Computed values

According to DD-PBE0 on HSE06 geometries, a Mn dopant on a Ga site next to a Be interstitial in GaN (charge +1, spin 5/2, about Cs symmetry, nucleus: Ga with 4 N at 1.91 to 1.96 Å, 3.18 Å from the atom with the most spin, mean of 2 alike) has a ⁶⁹Ga quadrupole coupling constant of 9.78 MHz and an atomic spin population (Voronoi partitioning) of 0.009 electrons.